Task: estimate the DFT-PBEsol result for Bi2Te3 (P21/m).
Answer: lowest optical phonon at the zone centre (negative if imaginary) 32.73 cm⁻¹

Q: What does WC give for YRh2GaBC (Fmm2) (remark: doubtful: it includes the strain energy of another functional's geometry)?
A: The energy of mixing from YRh2B2C and YRh2Ga2C in the I4/mmm structure is -1.981 meV/atom.